{"compound": "Sb-doped CdTe (F-43m, 2.3×10²⁰ cm⁻³, 1.56% of Te sites substituted)", "system": "neutral dopants in a periodic supercell, lattice constants fixed at the undoped r2SCAN+rVV10 values, without SOC", "method": "TASK on r2SCAN geometries", "remark": "not checked against measurements; its carriers are neither clearly free nor bound; the valence band edge is ill-defined", "doping-induced shift of the lowest sublevel of the split valence band edge [eV]": -0.160, "share of the valence-band-edge spectral weight in the lowest split level [%]": 31, "change in energy with doping of the next-to-lowest level arising from valence band edge splitting [eV]": 0.131, "weight of the second-lowest split VBM level in the spectral function [%]": 68}
{"compound": "4H-SiC:Bi (P63mc, 0.781% of C sites, [Bi] = 3.8×10²⁰ cm⁻³)", "system": "neutral impurity under periodic boundary conditions, hexagonal-layer site surrounded by 4 Si, site-symmetry group 3m, cell held at the undoped r2SCAN lattice, without spin-orbit coupling", "method": "LAK on r2SCAN geometries", "remark": "not checked against measurements; another form is close in energy, and other methods may prefer it; its carriers are neither clearly free nor bound", "majority-spin VB edge shift (doped − undoped), lowest split level [eV]": -0.063, "spectral weight w of the lowest-lying sublevel of the majority-spin valence-band edge [%]": 78, "change in energy with doping of the next-to-lowest level split from the top of the valence band, for majority spin [eV]": 0.594, "spectral weight of the second-lowest-energy component of the split valence band maximum in the majority-spin channel [%]": 14}
{"compound": "HfS2 (P-3m1) with P on 2.08% of the S sites (6.2×10²⁰ cm⁻³)", "system": "layered bulk, periodic dopants (q = 0), undoped r2SCAN+rVV10 cell, w/o SOC", "method": "r2SCAN on r2SCAN+rVV10 geometries", "remark": "not checked against measurements; the valence band edge is ill-defined", "doping-induced energy shift of the lowest VBM sublevel, minority spin [eV]": -0.248, "spectral weight of the lowest VBM-derived level (minority spin) [%]": 18, "change in energy with doping of the next-to-lowest level split from the top of the valence band, for minority spin [eV]": -0.040, "2nd-lowest Ev sublevel spectral weight (minority spin) [%]": 52, "doping shift of the third-lowest component of the split valence band edge, minority spin [eV]": 0.550, "spectral weight, third-lowest split VBM level, minority spin [%]": 27}
{"compound": "α-Ga2O3 (R-3c) containing 2.6×10²¹ cm⁻³ substitutional Ce on Ga sites (6.25% site fraction)", "system": "neutral dopants on a regular lattice, r2SCAN cell of the dopant-free crystal, SOC off", "method": "LAK on r2SCAN geometries", "remark": "not checked against measurements; dopant states pin the Fermi level, so the carrier count is an estimate", "doping-induced energy shift of the lowest VBM sublevel, minority spin [eV]": -0.091, "spectral weight of the lowest VBM-derived level (minority spin) [%]": 45, "change in energy with doping of the next-to-lowest level split from the top of the valence band, for minority spin [eV]": 0.007, "2nd-lowest Ev sublevel spectral weight (minority spin) [%]": 34}
{"compound": "Zn2SnO4 (P4122) with Si/(Si+Zn) = 3.12% (7.7×10²⁰ cm⁻³)", "system": "ordered array of neutral impurities, 4 nearest-neighbor O, pure host's r2SCAN lattice, local symmetry 2, spin-orbit coupling neglected", "method": "LAK on r2SCAN geometries", "remark": "not checked against measurements; another form is close in energy, and other methods may prefer it", "doping-induced shift of the lowest sublevel of the split valence band edge [eV]": -0.087, "share of the valence-band-edge spectral weight in the lowest split level [%]": 39, "change in energy with doping of the next-to-lowest level arising from valence band edge splitting [eV]": 0.033, "weight of the second-lowest split VBM level in the spectral function [%]": 51}
{"compound": "Cu-doped ZnSe (F-43m, 6.9×10²⁰ cm⁻³, 3.12% of Zn sites substituted)", "system": "neutral dopants on a regular lattice, r2SCAN cell of the dopant-free crystal, SOC off", "method": "TASK on r2SCAN geometries", "remark": "not checked against measurements; its carriers are neither clearly free nor bound; the valence band edge is ill-defined", "doping-induced energy shift of the lowest VBM sublevel, minority spin [eV]": -0.300, "spectral weight of the lowest VBM-derived level (minority spin) [%]": 35, "change in energy with doping of the next-to-lowest level split from the top of the valence band, for minority spin [eV]": 0.279, "2nd-lowest Ev sublevel spectral weight (minority spin) [%]": 64}